DFT results

Q: What does HSE give for monoclinic Sr3OSe2 (C2/c, #15)?
A: The calculated band gap is 3.6 eV.